LiPtSnY (#216), element: Sn / r2SCAN+rVV10 / ¹¹⁹Sn IS range over all sites: 0.00 mm/s / peak separation of the ¹¹⁹Sn quadrupole doublet: 0.00 mm/s